| formula | symmetry | case | functional | density of states N(E) averaged over approximately E_F ± 0.4 eV [states/eV per atom] |
|---|---|---|---|---|
| UNi4Zn | F-43m | Co substituting for Ni, 1 in 16 | optPBE-vdW | 1.522 |